First-principles data

Q: What does mBEEF give for the (010) surface of CaTi2N3 [Immm] (8.3 Å film)?
A: The calculated VBM–CBM gap is 0.00 eV.